Calculated properties

* Cs2SrCdAs2 [P-4m2, no. 115], As_Cd×, relative to the pure elements, supercell of 48 atoms: HSE06 hybrid DFT E_f 1.3 eV